[transition-state theory on optB88-vdW//r²SCAN+rVV10 (no better than guessing on published processes)] bare Ru(0001) versus hydroxylated monoclinic ZrO2(-111), with 4.5 bridging OH per nm², initial uptake of bis(ethylcyclopentadienyl)ruthenium after the inhibitor butanal (100 Pa; a layer with a one-molecule gap in each cell wherever it stays), precursor at 10 Pa (remark: r2SCAN+rVV10 missed its lab check on sticking probabilities; first steps on ideal surfaces, not a film's selectivity; this approach missed its lab check on selectivity; uptake on Ru(0001) may be too high; uptake on ZrO2 is rough): log10 of the uptake rate on Ru(0001) over that on ZrO2 (150 °C) = 12.7, log10 of the uptake rate on Ru(0001) over that on ZrO2 (250 °C) = 11.3, log10 of the uptake rate on Ru(0001) over that on ZrO2 (350 °C) = 10.1